First-principles data

crystal  space group  functional  net magnetization [Bohr magnetons per atom]
PdPtNiFe$_{9}$  Pm  MS2  2.22